{"compound": "Sc4Rh5In", "space_group": "P4/mmm", "method": "PET-OMAD-S+D3(BJ) (machine-learned potential)", "E_form [eV atom⁻¹]": -0.96}
{"compound": "PbSnSe2", "space_group": "Cmmm", "method": "BEEF-vdW", "remark": "doubtful: it includes the strain energy of another functional's geometry", "E_form [eV atom⁻¹]": -0.51}
{"compound": "LuH3", "space_group": "P-3c1", "method": "r2SCAN meta-GGA", "E_form [eV atom⁻¹]": -0.69}
{"compound": "Hf2Mn3Ge4", "space_group": "Fmmm", "method": "DFT-LDA", "remark": "doubtful: it includes the strain energy of another functional's geometry", "E_form [eV atom⁻¹]": -0.40}
{"compound": "Ga4NPAs2", "space_group": "I-42m", "method": "HSE06 hybrid DFT", "E_form [eV atom⁻¹]": -0.36}
{"compound": "In3Sn", "space_group": "I4/mmm", "method": "DFT (PBEsol)", "E_form [eV atom⁻¹]": 0.00}
{"compound": "HgGaSbTe", "space_group": "R3m", "method": "r2SCAN+D3(BJ)", "E_form [eV atom⁻¹]": -0.18}
{"compound": "Cd2HgTe3", "space_group": "Cc", "method": "PET-OMAD-S (machine-learned potential)", "E_form [eV atom⁻¹]": -0.29}